Calculated properties

optB88-vdW//rev-vdW-DF2 predicts that the reaction SiCl2F* → SiCl2* + F* on Si-terminated C49-TiSi2(021) (axes a < c < b) (remark: not checked against measurements) has a reaction energy with each species adsorbed separately of 0.04 eV.
RPBE//rev-vdW-DF2 predicts that cyclo[C(CH$_2$CH$_3$)(SiCl$_3$)CHCHCHCH]* dissociation to (EtCp)* and SiCl$_3$* over Ru/Si-terminated RuSi(110) in the CsCl structure (remark: not checked against measurements) has a reaction energy with each species adsorbed separately of -1.14 eV.